{"compound": "CrPd5Te", "space_group": "P4/mmm", "system": "neutral Pd-on-Te antisite, 28-atom cell, from the pure elements", "method": "r2SCAN+rVV10", "remark": "not the ground state; doubtful: it includes the strain energy of another functional's geometry", "defect formation energy [eV]": 1.78}
{"compound": "IrPdCuGa", "space_group": "F-43m", "system": "neutral Ga vacancy, 32-atom cell, from the pure elements", "method": "r2SCAN+D3(BJ)", "defect formation energy [eV]": 3.75}
{"compound": "Pd2LaCaAs2", "space_group": "P-3m1, #164", "system": "neutral arsenic vacancy, 24-atom cell, from the pure elements", "method": "PET-OMAD-S (machine-learned potential)", "defect formation energy [eV]": 2.70}
{"compound": "Cs2LaLuS4", "space_group": "P-3m1", "system": "neutral H interstitial, 32-atom cell, from the pure elements", "method": "r2SCAN", "defect formation energy [eV]": 1.81}